Calculated properties

LDA predicts that a Pd2AgSn(1 1 0) slab [Fm-3m] (slab thickness = 6.8 Å) (remark: doubtful: it includes the strain energy of another functional's geometry) has a specific surface energy of 1.30 J/m².
HSE gives a KCd2Zn2As3(11-20) slab [R-3m] (slab thickness = 6.3 Å) a calculated band gap Eg of 1.14 eV.
r2SCAN+D3(BJ) predicts that WMoS2Te2 [Pm] has a mean interlayer d-spacing of 6.579 Å.
r2SCAN+SOC gives CaGe2 [P-3m1] a density of states within about 0.4 eV of the Fermi energy of 0.202 states/eV per atom.
r²SCAN predicts that Al substituting for Be in NaLiBe2P2 [P-3m1] (1 in 8) (remark: doubtful) has a total spin moment ms of the cell of 0.000 μ_B and a highest spin magnetic moment among all atomic sites of 0.000 μ_B.
r²SCAN gives tungsten substituting for calcium (W_Ca) in α-CaF2 (substitution level 1/8) (remark: doubtful: two programs disagree under PBEsol) a highest spin magnetic moment among all atomic sites of 2.349 μ_B.
HSE predicts that gallium substituting for manganese (Ga_Mn) in a sheet of VMn3Te8 (substitution level 1/9) (remark: doubtful) has a total spin moment ms of the cell of 28.36 μ_B.
GW (G0W0@r2SCAN) gives a neutral mercury-on-tellurium antisite (Hg_Te) (site 5 of 6) in Mg3Cd2HgTe6 [Cm] (36-atom supercell) a calculated largest gap near EF of 1.850 eV and a calculated gap between the highest occupied and lowest unoccupied levels of 1.850 eV.
r2SCAN+D3(BJ) gives a cubic CaZrF6(1 1 0) slab [Fm-3m] (slab thickness = 12.0 Å) a VBM depth below vacuum of 9.18 eV.
HISS predicts that an ordered Cd0.4Zn0.6S0.4Se0.6(11-20) slab [R3m] (slab thickness = 4.0 Å) has a calculated direct gap Eg,dir of 3.620 eV.
optB86b-vdW+U predicts that a HfTi2O(1 0 0) slab [Cmmm] (slab thickness = 11.4 Å) has a density of states within about 0.2 eV of the Fermi energy of 0.837 states/eV per atom.
HSE predicts that barium substituting for strontium (Ba_Sr) in SrPdAgSi2 [I-4m2] (substitution level 1/5) has a density of states within about 0.4 eV of the Fermi energy of 0.346 states/eV per atom.